crystal, symmetry, system, theory, remark, result
Al₄NAs₂Bi, #82, -, GGA-PBEsol, -, average DOS within approximately ±0.2 eV of the Fermi level 0.131 states/eV per atom; G_H 37.69 GPa; aggregate Young's modulus Y (VRH) 97.67 GPa; C11 116.7 GPa; C12 61.15 GPa; C13 63.94 GPa
V₆RuPd, #200, -, r²SCAN, -, average DOS within approximately ±0.2 eV of the Fermi level 0.771 states/eV per atom
CaIr₂Al₃, #123, -, r²SCAN, -, average DOS within approximately ±0.2 eV of the Fermi level 0.235 states/eV per atom
CaYGe₂, #38, -, BEEF-vdW, -, average DOS within approximately ±0.2 eV of the Fermi level 0.581 states/eV per atom; average v_F 3.619 10⁵ m/s
AgNi2Ga, P4/mmm, -, LDA, -, average DOS within approximately ±0.2 eV of the Fermi level 0.300 states/eV per atom
VNi, #11, -, revTPSS, -, average DOS within approximately ±0.2 eV of the Fermi level 1.220 states/eV per atom; average v_F 2.516 10⁵ m/s
Ti₃Ir₂Si₃, #189, in the unit cell of Ti₃Ir₂Ge₃, optB88-vdW, -, average DOS within approximately ±0.2 eV of the Fermi level 0.740 states/eV per atom
Ni₂CuSn, #139, ε_biax = -2% in the (001) plane, r2SCAN+rVV10, -, average DOS within approximately ±0.2 eV of the Fermi level 0.452 states/eV per atom; average v_F 5.914 10⁵ m/s; strain energy E_s 3.225 meV atom⁻¹; ⟨σ_∥⟩ (tension positive) -2.974 GPa
VRh₂Pd, #123, -, GGA-PBEsol, "doubtful: the average over energy may be far from the value at the Fermi level itself, and can even change the other way", average DOS within approximately ±0.2 eV of the Fermi level 0.972 states/eV per atom
Y4AuZn, P4/mmm, -, WC, -, average DOS within approximately ±0.2 eV of the Fermi level 1.522 states/eV per atom
TaZr₂MoP₄, #25, -, LDA, -, average DOS within approximately ±0.2 eV of the Fermi level 0.669 states/eV per atom
Ti₄CuAg, #123, in the unit cell of Ti₄AuAg, GGA-PBEsol, -, average DOS within approximately ±0.2 eV of the Fermi level 0.670 states/eV per atom
HfZrO, #156, -, LDA, -, average DOS within approximately ±0.2 eV of the Fermi level 0.295 states/eV per atom; average v_F 5.026 10⁵ m/s
ScPt₂Zn, #139, "[100] axis strained by -2.25%, remaining dimensions unchanged", r²SCAN, -, "average DOS within approximately ±0.2 eV of the Fermi level 0.273 states/eV per atom; average v_F 7.854 10⁵ m/s; strain energy E_s 6.254 meV atom⁻¹; σ (uniaxial, tension positive) -5.726 GPa"
Hf4RhIn, P4/mmm, -, HSE, -, average DOS within approximately ±0.2 eV of the Fermi level 0.494 states/eV per atom
Cu2Ag, P4/nmm, on the lattice of Cu2Sn, r²SCAN, -, average DOS within approximately ±0.2 eV of the Fermi level 0.271 states/eV per atom; Drude plasma energy ħω_p averaged over directions 7.666 eV; ab-plane unscreened plasma frequency 7.594 eV; free-carrier plasma energy in the c direction 7.809 eV; ρ_0λ averaged over transport directions 9.560 10⁻¹⁶ Ω m²; in-plane ρ_0 × λ (⊥ c) 9.663 10⁻¹⁶ Ω m²
W₈NbMo, #2, ε_biax = -1.5% in the (001) plane, LDA, doubtful, average DOS within approximately ±0.2 eV of the Fermi level 0.468 states/eV per atom
TiHfN₂, #166, -, HSE, -, average DOS within approximately ±0.2 eV of the Fermi level 0.324 states/eV per atom; average v_F 7.765 10⁵ m/s
Y2Fe2Ga, Immm, -, LDA, -, average DOS within approximately ±0.2 eV of the Fermi level 1.032 states/eV per atom; spin polarisation near the Fermi level -18.92 %; maximum spin magnetic moment on a single atom 1.201 Bohr magnetons
Ba₂CuSi, #160, in the unit cell of Ba₂PtSi, GGA-PBEsol, -, average DOS within approximately ±0.2 eV of the Fermi level 0.781 states/eV per atom; average v_F 2.867 10⁵ m/s; Drude plasma energy ħω_p averaged over directions 2.441 eV; ab-plane unscreened plasma frequency 2.620 eV; free-carrier plasma energy in the c direction 2.037 eV; c-axis resistivity–mean free path product 35.84 10⁻¹⁶ Ω m²
FeCr₂S₄, #12, ε_biax = -1.6% in the (001) plane, LDA, -, average DOS within approximately ±0.2 eV of the Fermi level 0.695 states/eV per atom
La₂ZnSi, #225, -, GGA-PBEsol, -, average DOS within approximately ±0.2 eV of the Fermi level 0.667 states/eV per atom; average v_F 3.684 10⁵ m/s; G_H 28.31 GPa; aggregate Young's modulus Y (VRH) 73.77 GPa; C11 85.49 GPa; C12 50.86 GPa
YAu₂Al, #225, -, HSE, -, average DOS within approximately ±0.2 eV of the Fermi level 0.345 states/eV per atom; average v_F 9.371 10⁵ m/s
CrNi₅, #65, -, HISS, -, average DOS within approximately ±0.2 eV of the Fermi level 0.290 states/eV per atom; spin polarisation near the Fermi level -22.96 %; maximum spin magnetic moment on a single atom 3.914 Bohr magnetons